Computed values

| formula | symmetry | system | method | result |
|---|---|---|---|---|
| ReWSe3S | - | two-dimensional structure | r2SCAN | density of states within about 0.4 eV of the Fermi energy 0.401 states/eV per atom |
| Ta2ScBa3O9 | P-3m1 | - | v2-sregTM | density of states within about 0.4 eV of the Fermi energy 0.196 states/eV per atom |
| SnIn2MnO6 | R3 | - | PBEsol | density of states within about 0.4 eV of the Fermi energy 0.214 states/eV per atom; spin polarization near the Fermi level 94.13 %; largest local spin magnetic moment μ_spin 4.146 μ_B |
| IrFeVTa5 | Pmm2 | - | r2SCAN+rVV10 | density of states within about 0.4 eV of the Fermi energy 0.611 states/eV per atom; ΔE_mix vs. Pm-3 V6FeIr and Pm-3 Ta6FeIr 29.59 meV per atom |
| Zr3Hf3CN3 | Cm | neutral V_N (site 1 of 3), cell size N_atoms = 30 | MS1 | density of states within about 0.4 eV of the Fermi energy 0.512 states/eV per atom |
| Al2WNb3C2 | P3m1 | neutral N_i, cell size N_atoms = 32 | LDA | density of states within about 0.4 eV of the Fermi energy 0.388 states/eV per atom |
| L12 PtNi3 | Pm-3m | Cu substituting for Ni, 1 in 24 | r2SCAN | density of states within about 0.4 eV of the Fermi energy 1.105 states/eV per atom; spin polarization near the Fermi level -71.61 %; total spin magnetic moment of the cell 22.34 μ_B; largest local spin magnetic moment μ_spin 0.941 μ_B |
| SnGa2Y3Ge | Cm | - | HSE06 | density of states within about 0.4 eV of the Fermi energy 0.444 states/eV per atom; G_H 45.17 GPa; modulus of elasticity (Hill average) 112.8 GPa; ΔE_mix vs. C2/m Y3Ga2Ge2 and C2/m Y3Ga2Sn2 6.038 meV per atom; Hill-averaged Poisson ratio 0.248; isotropic aggregate V_P 4.720 km s⁻¹ |
| BiScSe | P4/nmm | neutral H_i, cell size N_atoms = 24 | HSE06 | density of states within about 0.4 eV of the Fermi energy 0.411 states/eV per atom |
| PtVS4 | C2/m | - | r2SCAN | density of states within about 0.4 eV of the Fermi energy 0.301 states/eV per atom; spin polarization near the Fermi level 60.05 %; largest local spin magnetic moment μ_spin 1.164 μ_B |
| SnCuPdSc | F-43m | neutral H_i, cell size N_atoms = 32 | PBEsol | density of states within about 0.4 eV of the Fermi energy 0.327 states/eV per atom |
| Al5Ba5P | P-6m2 | neutral V_Ba (9-fold site), cell size N_atoms = 44 | r2SCAN | density of states within about 0.4 eV of the Fermi energy 0.301 states/eV per atom |